First-principles data

step in which adsorbed CH<sub>3</sub>OH and adsorbed Br react to give adsorbed CH<sub>3</sub>O and adsorbed HBr on Mo(321) | optB88-vdW//rev-vdW-DF2 (remark: the same calculation in rev-vdW-DF2 missed its lab check) | activation barrier with respect to the separately adsorbed reactants 1.16 eV